Computed values

Task: estimate the r2SCAN result for Mg4Ni2GaAl (space group P-6m2).
Answer: electrons per atom (filled shells, Al 3p) 3.1 and band centre from the Fermi level (filled shells, Al 3p) -2.63 eV

Task: estimate the r2SCAN result for Y2Fe3CoSi4 (space group P-4m2).
Answer: electrons per atom (filled shells, Y 4d) 2.2, band centre from the Fermi level (filled shells, Y 4d) -2.82 eV, electrons per atom (filled shells, Fe 3d) 6.9, band centre from the Fermi level (filled shells, Fe 3d) -2.37 eV, electrons per atom (filled shells, Co 3d) 8.0 and band centre from the Fermi level (filled shells, Co 3d) -1.94 eV

Task: estimate the r2SCAN+U result for Cu3Mo2O8(OH)2 (space group P-1).
Answer: electrons per atom (filled shells, H 1s) 0.3 and band centre from the valence band top (filled shells, H 1s) -6.30 eV

Q: What does r2SCAN give for Y3InN (space group P63/mmc)?
A: The electrons per atom (filled shells, Y 4d) is 1.8, the band centre from the Fermi level (filled shells, Y 4d) is -2.22 eV, the electrons per atom (filled shells, In 5s) is 1.2, the band centre from the Fermi level (filled shells, In 5s) is -5.70 eV, the electrons per atom (filled shells, In 5p) is 2.7 and the band centre from the Fermi level (filled shells, In 5p) is -1.58 eV.